First-principles data

r²SCAN run on Mg9ZnGa2 [P4/mmm] finished: mean Bader atomic volume of magnesium = 10.1 Å³, mean Bader atomic volume of zinc = 40.5 Å³, mean Bader atomic volume of gallium = 50.4 Å³
r2SCAN+rVV10 run on trigonal LiSnAsF6 [P3] finished: mean Bader atomic volume of lithium = 3.1 Å³, mean Bader atomic volume of tin = 22.7 Å³, mean Bader atomic volume of arsenic = 14.7 Å³, mean Bader atomic volume of fluorine = 15.3 Å³
r²SCAN run on orthorhombic VMoRh2 [Cmmm] finished: mean Bader atomic volume of vanadium = 10.0 Å³, mean Bader atomic volume of molybdenum = 13.6 Å³, mean Bader atomic volume of rhodium = 16.2 Å³
r²SCAN run on GaAl4P5 [Imm2] finished: mean Bader atomic volume of gallium = 14.8 Å³, mean Bader atomic volume of aluminum = 6.3 Å³, mean Bader atomic volume of phosphorus = 33.0 Å³